With r2SCAN ΔSCF, we obtain for a Ga atom (with a share of the trapped electrons; neighbours O at 1.85, 1.86 and 1.97 Å; nearest metal Ga at 2.67 Å; 1.67 Å from the defect) at an O vacancy (charge 0; the missing O was bonded to 2 Ga and 1 Zn; nearest metals Ga at 1.6 Å, Ga at 1.7 Å, Zn at 2.6 Å, Ga at 3.3 Å and Zn at 3.5 Å) in low-density non-crystalline InGaZnO4 (mass density 5.24 g/cm³) (remark: not checked against measurements; a learned potential made the glass) a Ga 2p chemical shift in binding energy, referenced to the average of all Ga sites in the defect-free film of -0.25 eV.